Computed values

Formula, Method, Transverse sound velocity v_t [km/s], Debye temperature T_D [K], measured
ferrite (iron), r²SCAN, 2.90, 419, "transverse speed of sound 3240 m/s, or 3.24 km/s (293 K), Debye temperature 467 K (bulk Fe, approximate value)"